Calculated properties

orthorhombic Ba2MnPuSe5 [#36] by r²SCAN+rVV10 -> degree of spin polarization of the current 100 %
tetragonal Ra2ZrSe4 [#139] by hybrid DFT (HSE06) -> calculated smallest direct band-gap energy Eg,dir 1.12 eV, calculated E_gap with SO coupling 0.94 eV, calculated spin-orbit-corrected direct band-gap energy 0.94 eV
rhombohedral AgSn2TeSe3 [#166] by r²SCAN+rVV10 -> heat of formation -0.29 eV/atom
Ac3Mg2VO9 [P-3m1] by DFT (r2SCAN) -> E_above_hull 11 meV per atom, E_coh per atom 6.25 eV/atom, ρ_calc 8.25 g/cm^3, formation energy per atom including spin-orbit coupling -3.293 eV/atom